DFT results

According to ωB97X-D3(BJ), the product complex of the gas-phase protolysis Cu(P(CH3)3)Cp + HCOOH → Cu(P(CH3)3)(HCOO) + CpH (2S+1 = 1) has a d(Cu–C) for the bond broken by the reaction of 2.11 Å, a Mayer bond order of the reaction's scissile Cu–C bond of 0.91, a d(H–O) for the bond broken by the reaction of 2.54 Å, a Mayer bond order of the reaction's scissile H–O bond of 0.00, a d(Cu–O) for the bond formed by the reaction of 1.95 Å and a Mayer bond order for the copper–oxygen bond established in the course of the reaction of 0.57.